According to LAK, tetragonal MgYAu2 (P4/mmm) has a DOS within ~0.4 eV of E_F of 0.458 states/eV per atom.
According to r2SCAN+SOC, a Ga-for-Al substitution (next to 3 Al, 3 Co, 3 Cu and 2 Ir) in monoclinic IrCo2Cu2Al5 (C2/m) (1 in 15) has a DOS within ~0.4 eV of E_F of 0.460 states/eV per atom.
According to r2SCAN, Ni10AlIn5 (Immm) has a DOS within ~0.4 eV of E_F of 0.572 states/eV per atom and a mixing energy relative to Ni5Al3 and Ni5In3 in the Cmmm structure of 10.40 meV atom⁻¹.
At the r2SCAN+SOC level, a Zr-for-Sc substitution (11-fold site) in rhombohedral Sc4Pt2Zn (R-3m) (1 in 16) shows a DOS within ~0.4 eV of E_F of 0.624 states/eV per atom.
According to LDA, a Ga-for-Ge substitution in hexagonal Ti3Ir2Ge3 (P-62m) (1 in 9) has a DOS within ~0.4 eV of E_F of 0.640 states/eV per atom.
According to r2SCAN, a Ni-for-Co substitution (next to 12 Co) in cubic Co7Pt (Fm-3m) (1 in 28) has a DOS within ~0.4 eV of E_F of 0.839 states/eV per atom, a spin polarization P close to the Fermi level of -70.82 %, a total magnetic moment per cell of 53.56 Bohr magnetons and a largest on-site spin moment of 2.008 Bohr magnetons.
According to HSE06, a Sc-for-Zr substitution in hexagonal Zr3TiWSi3 (P-6c2) (1 in 12) has a DOS within ~0.4 eV of E_F of 0.418 states/eV per atom.
At the r2SCAN level, La substituting for Sr (site 1 of 2) in Sr2IrZn (R3m) (1 in 14) shows a DOS within ~0.4 eV of E_F of 0.581 states/eV per atom.
At the PBEsol level, Pt substituting for Au (site 1 of 3) in Ba3Au4 (R-3) (1 in 16) shows a DOS within ~0.4 eV of E_F of 0.500 states/eV per atom.
At the PBEsol level, a Cu-for-Ir substitution (site 2 of 2) in trigonal Pu2Ir (P31m) (1 in 9) shows a DOS within ~0.4 eV of E_F of 3.231 states/eV per atom, a spin polarization P close to the Fermi level of 79.07 %, a total magnetic moment per cell of 101.2 Bohr magnetons and a largest on-site spin moment of 5.100 Bohr magnetons.
According to HSE06, a neutral Si monovacancy (site 1 of 3) in hexagonal Pt2Ni12Si7 (P-6) (42-atom cell) has a DOS within ~0.4 eV of E_F of 0.304 states/eV per atom.
According to BEEF-vdW, orthorhombic Ga2B4AsSb5 (Pmm2) has a DOS within ~0.4 eV of E_F of 0.055 states/eV per atom.
According to r2SCAN, a Mn-for-Fe substitution in tetragonal Zr3Fe (P4/mmm) (1 in 8) has a DOS within ~0.4 eV of E_F of 1.115 states/eV per atom, a spin polarization P close to the Fermi level of -15.70 %, a total magnetic moment per cell of 11.48 Bohr magnetons and a largest on-site spin moment of 3.783 Bohr magnetons.
According to LDA, Ti6CuAl (P-6m2) has a DOS within ~0.4 eV of E_F of 1.316 states/eV per atom.
According to HSE06, a neutral interstitial O atom in rhombohedral MgAu4CuAl2 (R-3m) (32-atom cell) has a DOS within ~0.4 eV of E_F of 0.223 states/eV per atom.
At the vdW-DF-C09 level, hexagonal MgZr6Sn (P-6m2) shows a DOS within ~0.4 eV of E_F of 0.928 states/eV per atom.
At the r2SCAN+D3(BJ)-ATM level, a neutral Zr monovacancy (16-fold site) in monoclinic Zr4SiC2 (P21/m) (28-atom cell) shows a DOS within ~0.4 eV of E_F of 0.474 states/eV per atom.
At the r2SCAN+D3(BJ)+SOC level, a Bi-for-S substitution (site 4 of 4) in 6R-TaS2 (1 in 16) shows a DOS within ~0.4 eV of E_F of 0.473 states/eV per atom.
According to r2SCAN, a Hf-for-Sr substitution in tetragonal SrRuRhP2 (I-4m2) (1 in 5) (remark: doubtful: the cell's symmetry or starting geometry may have kept it from a lower structure) has a DOS within ~0.4 eV of E_F of 0.450 states/eV per atom.
At the OFR2 level, orthorhombic YbMgGe (Pnma) shows a DOS within ~0.4 eV of E_F of 0.120 states/eV per atom.
At the WC level, orthorhombic Mg14AlSn (Amm2) (remark: doubtful) shows a DOS within ~0.4 eV of E_F of 0.369 states/eV per atom.
According to HSE06, a neutral Rh monovacancy (site 3 of 3) in tetragonal Sr2Rh4CuSb3 (P-4m2) (30-atom cell) has a DOS within ~0.4 eV of E_F of 0.477 states/eV per atom.
At the r2SCAN level, monoclinic La4Au3Ag (Pm) shows a DOS within ~0.4 eV of E_F of 0.839 states/eV per atom.
At the r2SCAN+SOC level, Ta substituting for V (15-fold site) in V3C (Cmcm) (1 in 18) shows a DOS within ~0.4 eV of E_F of 0.511 states/eV per atom.